First-principles data

## Cu2FeZn (space group P4mm)
r²SCAN + spin-orbit coupling results
spin magnetization μ₀M: 0.65 T

## GaMn2Sc6 (space group Immm)
r²SCAN + spin-orbit coupling results
spin magnetization μ₀M: 0.25 T